Computed values

Ge_S defect in a free-standing 2H-WS2 monolayer | dielectric-dependent range-separated hybrid r²SCAN (remark: such values missed their lab check) | ε(-/2-) − E_v: 2.66 eV | E_c − ε(-/2-): 0.26 eV | (-1/-2) transition level referenced to vacuum: -3.77 eV
bare TiN(100), (1-ethyl-1,4-cyclohexadiene)(ethylbenzene)ruthenium adsorbed on a full inhibitor layer of aniline (bound by aniline → C6H6N* + ½ H2; 4.5 per nm²), 1.78 nm² cell | r²SCAN+rVV10 (remark: its electronic state is in doubt) | shortest intermolecular H···H contact (molecule to inhibitor): 2.17 Å | elevation of the precursor's Ru above the highest non-hydrogen atom of the undisturbed layer: 3.8 Å | net Bader charge on the adsorbed molecule: 0.01 e
Sr2TiO4 (Ruddlesden-Popper), (001) film, +0.5% epitaxial strain, I4/mmm phase, ideal RP cell axes, a ≤ b | r²SCAN+rVV10 (remark: this method missed its lab check; r2SCAN+rVV10 missed a lab check of how strain shifts anatase's soft mode) | a-axis soft-mode frequency: 130 cm⁻¹ | soft phonon frequency for polarization along b: 130 cm⁻¹ | soft-mode frequency (E ∥ c): 221 cm⁻¹ | fractional soft-mode contribution to ε_ion along a: 0.86 | b-axis soft-mode contribution normalized to the b-axis ionic dielectric constant: 0.86 | Δε_soft/ε_ion along c: 0.29
bare monoclinic ZrO2(-111), ordered monolayer of the phosphonic acid C11H25O3P (R-PO(OH)2 → RPO3H* + H*, R = undecyl, H* on a surface anion), 4.51 molecules per nm², 2 per cell | BEEF-vdW on rev-vdW-DF2 geometries (remark: not checked against measurements; a proton has passed between the heads, so the equation gives their average form) | energy of reaction per attached molecule starting from the unfunctionalised substrate and the gas (negative if downhill): -2.43 eV
sublimation 1/2 Al2(OSiMe3)2Cl4(s) → AlC3Cl2H9OSi(g), molecular crystal, SG P21/c, 2 f.u./primitive cell | PBE0-D4//rev-vdW-DF2 (remark: the same calculation in rev-vdW-DF2 missed its lab check on differences between like compounds) | electronic energy change on sublimation (no vibrational terms): 202.8 kJ/mol | latent heat of sublimation at 298 K: 196.6 kJ/mol
amorphous SiO2 with 4.1 OH per nm², HfI4 adsorbed on a full inhibitor layer of bis(dimethylamino)dimethylsilane (bound by SiMe2(NMe2)2 + H* → SiC4H12N* + C2H7N; 2.1 per nm²), 1.45 nm² cell | transition-state theory on r²SCAN+rVV10 (remark: not checked against measurements; one patch of a glass that a learned potential made; the slab has a lower form; with estimated vibrations) | E_a(molecular desorption, 250 °C) in the Arrhenius rate law: 0.66 eV | log10 of the desorption prefactor of the molecularly adsorbed species in s⁻¹ at 250 °C: 18.5 | log10 of the rate coefficient for molecular desorption in s⁻¹ at 150 °C: 10.6 | log10 of the rate coefficient for molecular desorption in s⁻¹ at 250 °C: 12.2
clean (10-10) surface of GaN, reaction Hf(NMe2)4 → Hf(NMe2)3* + NMe2* (dissociative adsorption), 0.99 nm² slab cell | RPBE//r²SCAN+rVV10 (remark: not checked against measurements) | pre-reaction adsorption energy, negative when bound: -1.37 eV | best-site reaction energy, separated reactants to product (best of the sites found): -1.26 eV
Si DB with N_2O backbonding near the Si2N2O/Si(001) interface, 3.4 Å into the amorphous Si2N2O from interface 2, total charge 0, reaction: Si• + H2O → Si-OH + H | r2SCAN (remark: one path at one site in one model; the bonds that change differ from those named; the released atom ends up bonded, not free; not checked against measurements) | relative energy of the transition state (zero: separated neutral dangling bond and H2O gas molecule): 1.23 eV | ΔE_FS vs. DB⁰ + H2O(g): -0.58 eV